Computed values

| Formula | Space group | Case | Method | Result |
|---|---|---|---|---|
| AlGaMn | P42/mmc | (101) facet, terminated by a half-occupied layer of Ga over Mn | r2SCAN | mean of the two principal surface stresses (tension positive) 0.0 N/m |
| α-V2O5 | Pmmn | interstitial H | HSE06 | ZPL energy for hole capture by the 0 charge state 2.39 eV; reorganisation energy λ for hole capture by a centre of charge 0 0.89 eV; average phonon energy for hole capture in charge state 0 88 meV; lower-bound Huang-Rhys factor for capture of a hole by the defect with charge 0 10.1; classical energy barrier for hole capture by multiphonon emission at charge 0 0.63 eV; PL band maximum ħω_max for radiative capture of a VBM hole in charge state 0 1.50 eV |